At the BEEF-vdW level, Pb$_3$Fe$_2$O$_4$Cl$_2$ (I4/mmm) shows a density of states within about 0.4 eV of the Fermi energy of 0.429 states/eV per atom, a spin polarisation of the electronic states near the Fermi level of -76.99 % and a largest single-site spin moment (m$_{max}$) of 3.341 μB. At the BEEF-vdW level, Ti$_7$Fe$_4$Co$_2$ (C2/m) shows a density of states within about 0.4 eV of the Fermi energy of 1.215 states/eV per atom, a spin polarisation of the electronic states near the Fermi level of -14.30 % and a largest single-site spin moment (m$_{max}$) of 1.194 μB. At the GGA-PBEsol level, Ba$_3$Bi$_2$O$_7$ (I4/mmm) shows a density of states within about 0.4 eV of the Fermi energy of 0.138 states/eV per atom. At the GGA-PBEsol level, TiNb15 (Pm-3m) (+1.6% biaxial strain in the (110) plane) shows a density of states within about 0.4 eV of the Fermi energy of 1.414 states/eV per atom, a strain energy of 3.019 meV per atom and a mean biaxial stress (tension positive) of 1.780 GPa.